First-principles data

compound  space group  theory  result
Sn3Bi4  P-43m  r2SCAN+rVV10  valence-band separation E_v1 − E_v2 0.06 eV
C20H32Ag2N6O6P2  P-1  r2SCAN+rVV10  electron effective mass 8.00 mₑ